Computed values

We ran PBEsol on SnGe2SiS8 (space group P-4) and found that its static dielectric constant is 9.3.

When CuY4Zn (space group P4/mmm, No. 123) is calculated with r2SCAN, the density of states within about 0.2 eV of the Fermi level is 1.156 states/eV per atom.

When Ta2WVC4 (space group Amm2) is calculated with optB88-vdW, the density of states within about 0.2 eV of the Fermi level is 0.728 states/eV per atom.

When SnTa (space group P6/mmm, No. 191) is calculated with HSE06, the density of states within about 0.2 eV of the Fermi level is 0.459 states/eV per atom.

When BrLiO2Sr2 (space group R-3m, No. 166) is calculated with AM05, the mean electronic relative permittivity is 3.268, the long-wavelength refractive index (mean over directions) is 1.808 and the birefringence (extraordinary less ordinary index) is -0.115.

We ran HSE06 on B2Ga5InSb8 (space group R3m, No. 160) and found that its formation energy is 0.05 eV/atom.

When Au2MoTi5 (space group P-4m2, No. 115) is calculated with HSE06, the volume is 16.1 Å³/atom.

We ran r2SCAN+D3(BJ) on At3La (space group Cmcm, No. 63) and found that its mean electron effective mass is 1.91 m_e.

When Ni2Ag3 (space group R-3m) (on the lattice of Pt2Ag3) is calculated with r2SCAN+rVV10, the net magnetic moment is 0.34 μB/atom.

We ran HSE06 on NiRuY2Zn (space group Imm2, No. 44) and found that its volume is 19.1 Å³/atom.

When As3Ga6P2Sb (space group P-4m2, No. 115) is calculated with r2SCAN, the volume is 22.8 Å³/atom.

When Cu2MnI4 (space group I-42m) (on the lattice of Cu2CoI4) is calculated with r2SCAN, the net magnetic moment is 0.00 μB/atom.

When ordered Si0.5Ge0.5 (space group P3m1, No. 156) ((0001) in-plane biaxial strain of +3%) is calculated with GFN1-xTB (tight binding), the lowest optical phonon at the zone centre (negative if imaginary) is 49.50 cm⁻¹.

We ran RS-DDH on HfO8Si2Sn (space group Cmm2, No. 35) (lattice fixed to that of SnGeSi2O8) and found that its computed band gap is 6.12 eV.

We ran r2SCAN on Al3As3Ga4P4 (space group R3m, No. 160) and found that its lattice constant a is 3.925 Å, its lattice constant c is 67.34 Å, its density is 3.929 g/cm³ and its mean distance to the nearest neighbour is 2.388 Å.

When Al4As2InSb3 (space group I-4m2, No. 119) is calculated with PET-OMAD-S (machine-learned potential), the elastic constant C44 is 37.33 GPa, the Poisson's ratio (Hill average) is 0.273, the Vickers hardness (empirical estimate) is 4.354 GPa, the longitudinal speed of sound in a polycrystal is 4.564 km/s, the transverse speed of sound in a polycrystal is 2.550 km/s and the elastic Debye temperature is 279.6 K.

We ran MACE-MPA-0 (machine-learned potential) on In3BNP3 (space group Cm) and found that its shear modulus (Hill average) is 18.69 GPa, its Young's modulus (Hill average) is 49.24 GPa, its highest zone-centre vibration of the computed cell is 749.9 cm⁻¹, its Poisson's ratio (Hill average) is 0.317, its longitudinal speed of sound in a polycrystal is 3.836 km/s and its transverse speed of sound in a polycrystal is 1.985 km/s.

We ran r2SCAN on GaHfMgZn (space group Pmmm, No. 47) and found that its lattice constant a is 3.891 Å, its lattice constant b is 4.146 Å, its lattice constant c is 4.296 Å, its density is 8.097 g/cm³, its mean distance to the nearest neighbour is 2.843 Å and its shortest distance from Zn to its first shell of neighbours is 2.843 Å.

When B6Nb2Ti (space group R-3m, No. 166) is calculated with PET-OMAD-S (machine-learned potential), the shear modulus (Hill average) is 206.8 GPa, the Young's modulus (Hill average) is 480.5 GPa, the elastic constant C11 is 552.9 GPa, the elastic constant C12 is 66.71 GPa, the elastic constant C13 is 139.2 GPa and the elastic constant C33 is 355.1 GPa.

When Si3P4 (space group Fd-3m) is calculated with PET-MAD-S 1.6 (machine-learned potential), the formation energy is -0.01 eV/atom.

When PdPtBr6 (space group R-3) is calculated with PET-MAD-S 1.6 (machine-learned potential), the volume is 25.5 Å³/atom.

When Co2ZrGe2 (space group I4/mmm) (-1.6% biaxial strain in the (110) plane) is calculated with PET-OMat-S (machine-learned potential), the lowest optical phonon at the zone centre (negative if imaginary) is 117.2 cm⁻¹.

When AuCl2INaRb3 (space group Pm, No. 6) is calculated with HSE06, the computed band gap is 3.54 eV.

We ran PBEsol on NiTe2 (space group Pnnm, No. 58) and found that its lowest optical phonon at the zone centre (negative if imaginary) is 62.24 cm⁻¹.